{"formula": "(Li, B) co-doped layered hexagonal ZnO with 8.33% Li and 8.33% B on the cation sites, layers held flat", "case": "zero pressure, one Zn₄₀Li₄B₄O₄₈ SQS", "xc": "r2SCAN+rVV10", "average effective coordination number of O": 3.5, "mean interatomic distance from O to its bonded neighbors [angstrom]": 1.858}
{"formula": "barium and tantalum co-doped ZrO₂, antipolar orthorhombic phase (Pbca), at 3.12% and 6.25% of cation sites, respectively", "case": "zero pressure, one Zr₂₉Ta₂BaO₆₄ SQS", "xc": "r2SCAN+rVV10", "average effective coordination number of O": 3.3, "mean interatomic distance from O to its bonded neighbors [angstrom]": 2.141}
{"formula": "HfO₂ (polar orthorhombic, No. 29) doped with Si and Ce on 3.12% and 3.12% of the cation sites respectively", "case": "zero pressure, one Hf₃₀SiCeO₆₄ SQS", "xc": "r2SCAN+rVV10", "average effective coordination number of O": 3.3, "mean interatomic distance from O to its bonded neighbors [angstrom]": 2.112}
{"formula": "polar orthorhombic (Pca21) Hf0.5Zr0.5O2 with Ho on 18.8% of the cation sites and compensating vacancies on 4.69% of the O sites", "case": "stress-free, one quasi-random Hf13Zr13Ho6O61 cell", "xc": "r2SCAN+rVV10", "remark": "the polar phase is strongly distorted; a more distorted form of the stress-free polar phase is lower", "average effective coordination number of O": 3.4, "mean interatomic distance from O to its bonded neighbors [angstrom]": 2.150}
{"formula": "vacancy-compensated Mg-doped Pca2₁ Hf₀.₇₅Zr₀.₂₅O₂, Mg on 6.25% of cation sites and vacancies on 3.12% of O sites", "case": "zero pressure, one Hf₂₃Zr₇Mg₂O₆₂ SQS", "xc": "r2SCAN+rVV10", "average effective coordination number of O": 3.4, "mean interatomic distance from O to its bonded neighbors [angstrom]": 2.125}
{"formula": "non-polar orthorhombic (Pbcn) HfO2 with Si on 6.25% of the cation sites and Ce on 6.25% of the cation sites", "case": "stress-free, one quasi-random Hf28Si2Ce2O64 cell", "xc": "r2SCAN+rVV10", "average effective coordination number of O": 2.7, "mean interatomic distance from O to its bonded neighbors [angstrom]": 2.050}
{"formula": "antipolar orthorhombic (Pbca) Hf₀.₅Zr₀.₅O₂ doped with 3.12 cat.% Sr, charge-compensated by oxygen vacancies on 1.56% of the O sites", "case": "Zr₁₆Hf₁₅SrO₆₃ SQS supercell, one configuration, matched to the polar phase's (111) plane at +3% biaxial strain, own lowest-energy orientation", "xc": "r2SCAN+rVV10", "average effective coordination number of O": 3.3, "mean interatomic distance from O to its bonded neighbors [angstrom]": 2.154}
{"formula": "tetragonal (P42/nmc) Hf0.5Zr0.5O2 with La on 6.25% of the cation sites and H on 3.12% of the anion sites", "case": "stress-free, one quasi-random Hf15Zr15La2O62H2 cell", "xc": "r2SCAN+rVV10", "average effective coordination number of O": 3.3, "mean interatomic distance from O to its bonded neighbors [angstrom]": 2.151, "average effective coordination number of H": 2.8, "mean interatomic distance from H to its bonded neighbors [angstrom]": 2.119}